Simulation summary

According to HSE06-D3(BJ)//r2SCAN+rVV10, the reaction [C6H5N]H* + MoCl5 → [C6H5N]MoCl4* + HCl at a full inhibitor layer of aniline (bound by aniline → C6H6N* + H*; 1.4 per nm²) on dried non-crystalline SiO2 featuring exposed, strained Si sites and free OH groups at an areal density of 1.4 nm⁻² (1.45 nm² cell) (remark: not checked against measurements; its electronic state is in doubt; one patch of a glass that a learned potential made; the slab has a lower form) has a ΔE‡ relative to the separated reactants of 0.76 eV and an Ea from the adsorbed state of 1.85 eV.